DFT results

r2SCAN with HSE06 band edges gives an oxygen substitutional on phosphorus in ZnSnP14 (Pnma) (crystallographic site 8d, x/a = 0.14, y/b = 0.05, z/c = 0.12) a (−1/+1) transition level above the valence band of 1.19 eV and a (−1/+1) transition level below the conduction band of 0.70 eV.

r2SCAN with HSE06 band edges gives a copper substitutional on magnesium in cubic trimagnesium diphosphide an acceptor ionization energy (−1/0) of 0.96 eV and a (−1/0) acceptor level below the conduction band of 1.28 eV.

r2SCAN with HSE06 band edges predicts that interstitial H in Ba2HfTiO6 (P4mm) (remark: further charges may be stable) has a (0/+1) donor level above the valence band of 3.46 eV and a donor ionization energy (0/+1) of 0.59 eV.

r2SCAN with HSE06 band edges gives interstitial vanadium in ilmenite-type CuVO3 (R-3) (remark: further charges may be stable) a (+4/+5) transition level above the valence band of 0.44 eV, a (+4/+5) transition level below the conduction band of 1.01 eV, a (+3/+4) transition level above the valence band of 0.83 eV, a (+3/+4) transition level below the conduction band of 0.62 eV, a (+2/+3) triple donor level above the valence band of 0.93 eV and a (+2/+3) triple donor level below the conduction band of 0.52 eV.